bare copper(111) versus amorphous Ta2O5, OH coverage 4.7 nm⁻², initial uptake of tetrakis(ethylmethylamido)hafnium with no inhibitor, P_prec = 10 Pa
functional: transition-state theory on r²SCAN+rVV10 (no better than guessing on published processes)
remark: this method missed its lab check on sticking probabilities; first steps on ideal surfaces, not a film's selectivity; one patch of a glass that a learned potential made; the slab has a lower form; this approach missed its lab check on selectivity; uptake on Cu(111) may be too high; uptake on Ta2O5 may be too high
log10 of the ratio of the uptake rate on Cu(111) to that on Ta2O5 at 150 °C: 0.0
log10 of the ratio of the uptake rate on Cu(111) to that on Ta2O5 at 250 °C: 0.0
log10 of the ratio of the uptake rate on Cu(111) to that on Ta2O5 at 350 °C: 0.0